{"formula": "Be3WN4", "sg": "Pmn21", "case": "temperature: 300, mass of: W, mass: 14.0", "xc": "Boltzmann equation in r2SCAN, with W's mass set to 14", "mean lattice thermal conductivity at 300 K by the Boltzmann equation in r2SCAN, with one element's mass changed [W/(m K)]": 67.33, "lattice thermal conductivity in its best direction at 300 K by the Boltzmann equation in r2SCAN, with one element's mass changed [W/(m K)]": 73.42, "lattice thermal conductivity in its worst direction at 300 K by the Boltzmann equation in r2SCAN, with one element's mass changed [W/(m K)]": 61.86, "ratio of the best direction's lattice thermal conductivity to the worst's at 300 K by the Boltzmann equation in r2SCAN, with one element's mass changed": 1.19, "mean lattice thermal conductivity with one isotope of each element at 300 K by the Boltzmann equation in r2SCAN, with one element's mass changed [W/(m K)]": 67.75, "mean width of the phonons, as a share of their frequency, at 300 K by the Boltzmann equation in r2SCAN, with one element's mass changed [%]": 0.40}